{"compound": "Ti3TaRh2", "space_group": "P4/mmm", "method": "r2SCAN meta-GGA", "atomic volume [Å³ per atom]": 15.6}